Calculated properties

zinc-blende BeO was studied in HSE06, where its theoretical band gap equals 8.69 eV. Experiment gives BeO (P63mc) a band gap of 10.6 eV.

Within HSE06, Mg2ScN2H (R3m) is found to have a theoretical band gap of 2.74 eV.